DFT results

* Hf2Co4SiGe (P4/mmm), 1 + 1 superlattice: MACE-MPA-0 (machine-learned potential) formation energy from the elements -0.38 eV/atom